Simulation summary

Within PBE0, Bi2Sb2Te3Se3 in Pm, No. 6 (remark: doubtful: it includes the strain energy of another functional's geometry) is found to have a ΔH_mix relative to BiSbTe3 (R3m) and BiSbSe3 (R3m) of 19.72 meV/atom.
Within LDA, BiSbTe2Se in R3m, No. 160 is found to have a ΔH_mix relative to BiSbTe3 (R3m) and BiSbSe3 (R3m) of 6.271 meV/atom, a Hill-averaged shear modulus GH of 27.42 GPa, an E_VRH of 68.44 GPa, a C11 of 89.47 GPa, a C12 of 24.46 GPa and a C13 of 31.67 GPa.
Within LDA, Bi2Sb2TeSe5 in Pm, No. 6 (remark: doubtful: it includes the strain energy of another functional's geometry) is found to have a ΔH_mix relative to BiSbTe3 (R3m) and BiSbSe3 (R3m) of -6.306 meV/atom.